| crystal | space group | method | shear modulus [GPa] | Young's modulus [GPa] | Poisson ratio | density [g/cm³] | hydrostatic bulk modulus [GPa] | universal anisotropy index | experiment |
|---|---|---|---|---|---|---|---|---|---|
| monoclinic Ga2Pd4Sr3 | C2/m | DFT (r2SCAN) | 23.1 | 61.7 | 0.33 | 6.57 | 61.0 | 0.56 | - |
| triclinic C10H6CuN6O8 | P-1 | r2SCAN+rVV10 | 8.9 | 23.3 | 0.30 | 2.08 | 16.9 | 11 | - |
| monoclinic BiAuSb2 | C2/m | r2SCAN+rVV10 | 24.4 | 65.1 | 0.33 | 10 | 63.7 | 4.8 | - |
| monoclinic RhCuSe4 | P2/m | DFT (r2SCAN) | 32.8 | 80.6 | 0.23 | 6.46 | 45.8 | 0.81 | - |
| tetragonal ordered Zr0.2Ti0.8Ru | P4/mmm | DFT (r2SCAN) | 107 | 276 | 0.29 | 8.73 | 220 | 0.44 | - |
| BaVS3 | Cc | DFT (r2SCAN) | 19.4 | 49.4 | 0.27 | 3.98 | 34.4 | 1.1 | BaVS3 (hexagonal, P63/mmc): density = 4.28 g/cm³ (X-ray diffraction) |
| rhombohedral UCsF6 | R-3 | r2SCAN+U | 7.0 | 18.0 | 0.29 | 5.23 | 14.0 | 4.6 | - |
| orthorhombic AlRu4Mn3 | Pmmm | DFT (r2SCAN) | 112 | 286 | 0.27 | 9.28 | 211 | 1.0 | - |